Within rev-vdW-DF2, atomic B on Mo(110) is found to have a net adsorbate charge (Bader partitioning of the electron density) of -0.70 e, an adsorption-induced work function shift Δφ for a surface area of 1.12 nm² per adsorbate of 0.15 eV and a largest harmonic frequency of the adsorbed species of 572 cm⁻¹.

a Si dangling bond (backed by one Ge, one O and one Si) near the interface of HfO2/SiO2 on Si0.75Ge0.25(001) strained to Si (0.6 Å into the Si0.75Ge0.25 from interface 1, the upper (001) face of Si0.75Ge0.25 against SiO2, total charge 0, reaction: Si-H + H2O → Si-OH + H2) was studied in r2SCAN meta-GGA (remark: one path at one site in one model; the products have a lower arrangement; not checked against measurements), where its E_FS relative to isolated neutral passivated site + H2O(g) equals 0.18 eV.

Within CCSD(T)//ωB97X-D3(BJ), the gas-phase dissociation Cl2 → Cl + Cl (parent molecule: chlorine) (remark: not checked against measurements) is found to have a BDE(0 K) of 2.36 eV.

Within PBE0-D3(BJ)//ωB97X-D3(BJ), the gas-phase dissociative electron attachment e⁻ + Mo(NtBu)H2 → Mo(NtBu)H⁻ + H (remark: not checked against measurements; a ground state's spin is unsure) is found to have a reaction threshold energy from thermochemistry at 0 K of 2.05 eV.

the reaction HF + [SiH2(BH3)(SiH2OH)]⁻ → SiH2F(OH) + [SiH3(BH3)]⁻ in aqueous solution (undissociated molecules at 1 mol/L in pure water, no explicit solvent) was studied in LC-ωPBE-D3(BJ)/SMD//B3LYP-D4 (remark: ωB97M-V favors borates' fluorination far too much, to judge by measurements; the continuum hydrates HF too weakly; continuum solvation is poor at so high a charge), where its ΔG_rxn at 25 °C equals -133.6 kJ/mol.

Within transition-state theory on rev-vdW-DF2//r2SCAN+rVV10, the reaction [C4H9S]* + MoO2Cl2 → Cl* + [C4H9S]MoO2Cl at a full inhibitor layer of butanethiol (bound by BuSH → C4H9S* + H*; 0.8 per nm²) on bare noncrystalline HfO2 (1.19 nm² cell, gas at 10 Pa) (remark: not checked against measurements; an unconfirmed saddle; in the adsorbed product the ligand only bridges to the surface; one patch of a glass that a learned potential made; with estimated vibrations) is found to have a lg(r_net / s⁻¹) per site, competing pathways excluded, T = 250 °C of 1.2, a lg(r_net / s⁻¹) per site, competing pathways excluded, T = 400 °C of 3.6 and a lg(r_net / s⁻¹) per site, competing pathways excluded, T = 550 °C of 3.3.

Within ωB97M-V//r2SCAN+rVV10 with a CCSD(T) cluster correction, the reaction O-AlMe2* + H2O + H2O → O-AlMe(OH)* + CH4 + H2O (co-reactant's ligand exchange; following O-H* + AlMe3 → O-AlMe2* + CH4; the grafted Al is bonded to one O and one OH of the surface) on low-cristobalite SiO2(101) with 4.9 single silanol groups per square nanometre (1.63 nm² cell) (remark: not checked against measurements; other bonds change too) is found to have a co-adsorption energy of the two molecules in the initial state, with negative values meaning binding of -1.29 eV.

The reaction Hf(NMe2)4 → Hf(NMe2)3* + NMe2* (Hf(NMe2)4 = tetrakis(dimethylamido)hafnium) at a full inhibitor layer of C6H6 (bound by C6H6 → C6H6*; 2.5 per nm²), less one molecule per cell, on Ru (0001), bare (1.57 nm² cell, gas at 10 Pa) was studied in transition-state theory on rev-vdW-DF2//r2SCAN+rVV10 (remark: not checked against measurements; the inhibitors move aside, over an unknown barrier; the product can fall back, so it assumes a further step that takes 1 s; with estimated vibrations), where its lg(r_net / s⁻¹) per site, competing pathways excluded, T = 150 °C equals -9.7, its lg(r_net / s⁻¹) per site, competing pathways excluded, T = 250 °C equals -11.7 and its lg(r_net / s⁻¹) per site, competing pathways excluded, T = 350 °C equals -13.0.

Within ωB97M-V//ωB97X-D3(BJ), dissociative electron attachment to gas-phase Co(SiCl3)(CO)3 producing Co(SiCl3)(CO)2⁻ and CO (remark: not checked against measurements; the double hybrid and the other functionals disagree) is found to have a reaction threshold energy from thermochemistry at 0 K of -1.47 eV.

Within r2SCAN meta-GGA, the 13 O atoms (those within 4 Å of the defect) at interstitial H (charge -1; as H on metal; nearest metals Ga at 1.6 Å, Ga at 2.8 Å, Ga at 2.9 Å, Ga at 3.0 Å and Ga at 3.2 Å) in amorphous Ga2O3 (remark: not checked against measurements; a learned potential made the glass; usually not the lowest form at this charge; without the cell's charged background, about 0.2 eV higher per unit of positive charge) is found to have a mean initial-state ΔE_B(O 1s) relative to the same atoms with no defect of -0.20 eV.

Within DFT (PBEsol), polar orthorhombic (Pca21) Hf0.5Zr0.5O2 with Ca on 3.12% of the cation sites and compensating vacancies on 1.56% of the O sites ((001) film at +1% biaxial strain, one quasi-random Zr16Hf15CaO63 cell, uniform polarization reversal with oxygen crossing the cation planes, through Pbcm) (remark: not checked against measurements) is found to have a polarisation switching barrier of 154.4 meV per formula unit, an energy of the switched state relative to the initial state, with the dopant sites unchanged of 0.6 meV per formula unit and a ½ΔP on switching, c-axis component of 66.6 μC/cm².

Within RPBE//r2SCAN+rVV10, the reaction Cl* + H* → HCl(g) (recombinative desorption) at neighbouring atoms of two dimers in one row (Si-Cl and Ge-H) on otherwise clean Si0.5Ge0.5(001)-(2×1) coherently strained to Si (−2.0% strain) (2.36 nm² cell) (remark: r2SCAN+rVV10 missed its lab check on barriers; one random arrangement of the alloy; the saddle may be that of another motion) is found to have an activation barrier of 1.55 eV, a reverse barrier from the adsorbed products of 0.08 eV and an E_a,overall incl. desorption (largest energy increase from any state to a later one) of 1.55 eV.